wurtzite zinc monoxide (space group P6_3mc, #186), Cu–H defect pair (Cu_Zn–H_i), charge 0, atom: O with 1 H at 0.99 Å and 3 Zn at 2.03 to 2.04 Å, 1.0 Å from the defect
functional: r²SCAN
ground-state q_Bader(O): -1.28 e
change in O Bader charge relative to the perfect crystal: -0.01 e

CF3COOH/W(110), clean surface, 0.88 intact molecules per nm²
functional: r2SCAN+rVV10
substrate deformation energy E_def,sub: 0.25 eV
adsorbate deformation energy: 3.74 eV
adsorbate-slab interaction energy, excluding deformation energies: -6.49 eV
E_ads,nl (nonlocal dispersion part of the adsorption energy): -0.47 eV

Si(001)-(2×1):H, reaction SiH3(g) + H* → SiH4(g) (abstraction by a radical) at a surface Si atom, 2.36 nm² surface cell
functional: RPBE//r2SCAN+rVV10
remark: r2SCAN+rVV10 missed its lab check on barriers; a barrierless path may exist
E_a from the adsorbed state: -0.01 eV
TS energy vs. separated reactants: 0.17 eV
reverse activation barrier measured from the adsorbed final state: 0.51 eV
overall barrier height, largest energy difference between any state and a later, higher one, counting desorption: 0.17 eV

formation of the NH2⁺ fragment ion via e⁻ + Co(NH2) → Co + NH2⁺ + 2e⁻ in the gas phase
functional: PBE0-D3(BJ)//ωB97X-D3(BJ)
remark: not checked against measurements
0 K thermochemical threshold energy: 13.80 eV